EtSH adsorbed on bare amorphous Al2O3, 0.90 intact molecules per nm² / r²SCAN+rVV10 (remark: one small patch, and a learned potential made the glass; at best metastable, as a reacted form is lower in r2SCAN+rVV10) / shortest bond from adsorbate S to surface Al: 2.42 Å / largest change in S–C bond distance upon adsorption: 0.016 Å